First-principles data

Within PBEsol+D3(BJ)+SOC, ZIS (space group #82) is found to have a hole effective mass (harmonic mean over directions) of 0.407 m_0.
Within PBEsol, ferroelectric lithium tantalate (space group #161) (remark: doubtful) is found to have a hole effective mass (harmonic mean over directions) of 1.841 m_0.
Within PBE, B2CdO6Zr (space group #148) (+2% biaxial strain in the (0001) plane, other dimensions held) is found to have a hole effective mass (harmonic mean over directions) of 1.294 m_0, an E(ε) − E(0) of 8.923 meV/atom and an average in-plane stress (tensile positive) of 6.457 GPa.
zinc-blende GeC (space group F-43m) (-2.25% biaxial strain in the (110) plane, other dimensions held) was studied in PBEsol, where its hole effective mass (harmonic mean over directions) equals 0.362 m_0, its E(ε) − E(0) equals 19.43 meV/atom and its average in-plane stress (tensile positive) equals -12.04 GPa.
Within AM05, LaNbO6Pb2 (space group #12) (remark: doubtful) is found to have a hole effective mass (harmonic mean over directions) of 0.831 m_0.
HfO8Si2Zr (space group #12) was studied in r²SCAN+D3(BJ) (remark: doubtful), where its hole effective mass (harmonic mean over directions) equals 2.553 m_0.
Within AM05, rutile titanium dioxide (space group #136) is found to have a hole effective mass (harmonic mean over directions) of 3.567 m_0. Experimentally, TiO2 (anatase, I41/amd) has a hole mass of 0.8 m_e.
Al2B3N5 (space group #160) (+3% uniaxial strain along [0001]) was studied in PBEsol, where its hole effective mass (harmonic mean over directions) equals 0.957 m_0, its E(ε) − E(0) equals 14.76 meV/atom and its uniaxial stress (tension positive) equals 20.45 GPa.
Within r²SCAN+D3(BJ)-ATM, GeInO7ScSi (space group #1) (+1.2% biaxial strain in the (001) plane) is found to have a hole effective mass (harmonic mean over directions) of 2.192 m_0.
BiNbO6Pb2 (space group #38) was studied in r²SCAN+rVV10, where its hole effective mass (harmonic mean over directions) equals 0.630 m_0.
Within LDA, AlGaO3 (space group R-3) (-1.5% biaxial strain in the (0001) plane) is found to have a hole effective mass (harmonic mean over directions) of 1.520 m_0.
Within WC, GaInO6Y2 (space group #187) (-1% uniaxial strain along [1-100]) is found to have a hole effective mass (harmonic mean over directions) of 1.164 m_0.
Within r²SCAN, HfO6TiZr (space group #44) (remark: doubtful) is found to have a hole effective mass (harmonic mean over directions) of 0.672 m_0.
Within PBE+D3(BJ), tetragonal bismuth oxide bromide (space group #129) (+1.6% biaxial strain in the (001) plane) is found to have a hole effective mass (harmonic mean over directions) of 1.186 m_0, an E(ε) − E(0) of 4.280 meV/atom and an average in-plane stress (tensile positive) of 2.042 GPa.
Ag2F5Li3 (space group #71) (-1.6% biaxial strain in the (001) plane) was studied in PBEsol, where its hole effective mass (harmonic mean over directions) equals 1.960 m_0, its E(ε) − E(0) equals 1.809 meV/atom and its average in-plane stress (tensile positive) equals -1.757 GPa.
Within LDA, Sr2HfSnO6 (space group P4/m) is found to have a hole effective mass (harmonic mean over directions) of 1.103 m_0.
Ga5P2As2Sb (space group I-4m2) (+2.4% biaxial strain in the (001) plane) was studied in PBEsol, where its hole effective mass (harmonic mean over directions) equals 0.081 m_0, its E(ε) − E(0) equals 8.585 meV/atom and its average in-plane stress (tensile positive) equals 2.543 GPa.
CdPbS2 (space group #160) (at 6 GPa) was studied in PBE, where its hole effective mass (harmonic mean over directions) equals 0.728 m_0.
Within PBE, O4SiSn (space group #216) (remark: doubtful) is found to have a hole effective mass (harmonic mean over directions) of 2.137 m_0.
zinc sulphate (space group #216) (at 3 GPa) was studied in PBE (remark: doubtful), where its hole effective mass (harmonic mean over directions) equals 6.566 m_0.
Within PBE, ScInGe2Al2O8 (space group Pm) (at 3 GPa) (remark: doubtful) is found to have a hole effective mass (harmonic mean over directions) of 3.187 m_0.
Within PBEsol, Ba2SnTiO6 (space group P4/mmm) (+1% biaxial strain in the (110) plane) (remark: doubtful) is found to have a hole effective mass (harmonic mean over directions) of 1.160 m_0.
Within r²SCAN, Al3GaN4 (space group #156) is found to have a hole effective mass (harmonic mean over directions) of 0.709 m_0.
CrMoO6 (space group #38) (-1.5% biaxial strain in the (001) plane) was studied in r²SCAN, where its hole effective mass (harmonic mean over directions) equals 1.538 m_0, its E(ε) − E(0) equals 3.567 meV/atom and its average in-plane stress (tensile positive) equals -2.534 GPa.
Within PBE, pyrochlore Nb2O7Pb2 (remark: doubtful) is found to have a hole effective mass (harmonic mean over directions) of 1.903 m_0.
BrCsIK (space group #99) was studied in LAK, where its hole effective mass (harmonic mean over directions) equals 1.417 m_0.
Within LDA, GeSi11 (space group #25) (+3% uniaxial strain along [010], other dimensions held) (remark: doubtful: the gap is so narrow that the bands may be inverted) is found to have a hole effective mass (harmonic mean over directions) of 0.213 m_0.
K4P2Zn (space group #166) was studied in r²SCAN (remark: doubtful), where its hole effective mass (harmonic mean over directions) equals 2.694 m_0.
Within PBEsol, Al4P2AsSb (space group Pmm2) is found to have a hole effective mass (harmonic mean over directions) of 0.360 m_0, a VRH shear modulus G of 38.90 GPa and an E_Hill of 99.10 GPa.
Within PBEsol, c-boron arsenide (at 3 GPa) is found to have a hole effective mass (harmonic mean over directions) of 0.231 m_0.
AlAs6In5 (space group #8) was studied in r²SCAN, where its hole effective mass (harmonic mean over directions) equals 0.076 m_0.
Hf2S10SnZr2 (space group #164) (+1.5% biaxial strain in the (0001) plane) was studied in PBE+D3(BJ), where its hole effective mass (harmonic mean over directions) equals 0.661 m_0, its E(ε) − E(0) equals 4.553 meV/atom and its average in-plane stress (tensile positive) equals 2.331 GPa.